DFT results

Within PBEsol, Re diffusion along the Σ5 (310)[001] symmetric tilt grain boundary in fcc Rh (remark: the same calculation in r2SCAN missed its lab check) is found to have a substitutional Re energy relative to the most stable Re site there of 0.00 eV, a substitutional rhenium–rhodium vacancy pair energy relative to the most stable rhenium state there of 1.61 eV and an energy penalty for Re as an interstitial or interstitialcy relative to its most stable state there of 1.25 eV.